{"formula": "InGaZnO4 in a low-density amorphous state at 5.24 g/cm³", "case": "O atom (bonded to 1 In and 2 Ga; 2.73 Å from the defect) at interstitial H (charge -1; as a hydroxyl; nearest metals Zn at 2.4 Å, In at 2.6 Å, In at 3.0 Å, Ga at 3.2 Å and Ga at 3.2 Å)", "xc": "HSE06 on r2SCAN geometries", "remark": "such values missed their lab check; a learned potential made the glass; metals trap two of the electrons, and in HSE06 such forms are almost never as stable as charge +1; includes a lasting rearrangement of the glass", "quadrupole coupling C_Q of ¹⁷O [MHz]": 3.90}
{"formula": "an isolated pair of neutral K and Ga atoms", "case": "lowest electronic state found, classical scattering by the repulsive part of the potential, by centre-of-mass energy", "xc": "scalar-relativistic r2SCAN", "remark": "not checked against measurements", "momentum-transfer cross section (at 100 eV) [Å²]": 3.65, "momentum-transfer cross section (at 300 eV) [Å²]": 2.08, "momentum-transfer cross section (at 1000 eV) [Å²]": 1.05, "momentum-transfer cross section (at 3000 eV) [Å²]": 0.517}
{"formula": "an extra Zn atom in hydrogenated amorphous carbon (a-C:H) with 36% H", "case": "charge 0, mean over cells", "xc": "DFT (r2SCAN)", "remark": "not checked against measurements; the glass is a bond-switching model; a lower path may be missing", "barrier to migrate 10 Å from its lowest site [eV]": 2.10}
{"formula": "gaseous IrMeCl", "case": "name: chloro(methyl)iridium", "xc": "r2SCAN-D4//ωB97X-D3(BJ)", "remark": "not checked against measurements; a ground state's spin is unsure; not a one-electron transition, so may not be a spectrum's first strong band", "vertical ionization energy [eV]": 8.59}
{"formula": "the aqueous reaction H2O2 + Ga(OH)2(AsH2)(H2O) → H2O + Ga(OH)2(OAsH2)(H2O)", "case": "undissociated molecules at 1 mol/L in pure water, no explicit solvent", "xc": "ωB97M-V/SMD//B3LYP-D4", "remark": "checked against only a few measurements", "Gibbs energy of reaction at 25 °C [kJ/mol]": -310.3, "electronic energy of reaction [kJ/mol]": -324.6}
{"formula": "the reaction CH2CHC* → CHCHC* + H* on Si-terminated NiSi2(111)", "xc": "harmonic transition-state theory on rev-vdW-DF2", "remark": "this method missed its lab check on barriers", "log10 of the forward rate constant in s⁻¹ (200 °C)": -0.6, "log10 of the forward rate constant in s⁻¹ (300 °C)": 1.8, "log10 of the forward rate constant in s⁻¹ (400 °C)": 3.4, "log10 of the backward rate constant in s⁻¹ (300 °C, per site at unit coverages)": 2.3}
{"formula": "BN", "sg": "F-43m", "case": "intrinsic stacking fault (ISF) on (111), under 2% compressive biaxial strain in the plane", "xc": "PBEsol on r2SCAN geometries", "remark": "not checked against measurements", "fault energy [mJ/m²]": 121}
{"formula": "gas-phase reaction HfCp2Cl2 + cyclo[OSiH2OSiH2] → Hf(OSiH2OSiH2Cl)Cp2Cl", "case": "second reactant: a molecular model of a siloxane ring of two Si; surface modeled: silica", "xc": "r2SCAN-D4//ωB97X-D3(BJ)", "remark": "not checked against measurements", "reaction enthalpy at 298 K [kJ/mol]": -121.0}